DFT (r2SCAN) run on MnBaO2Se in Cmcm, at 600 K finished: force from third-order IFCs as % of that from second-order IFCs at classical thermal displacements = 24, four-phonon scattering as a percentage of all scattering of heat-carrying phonons = 16, percentage contribution of tunneling to thermal conductivity = 8
DFT (r2SCAN) run on β-NbH finished: Tc (μ* = 0.10) = 0.15 K, Tc (μ* = 0.16) = 0.00 K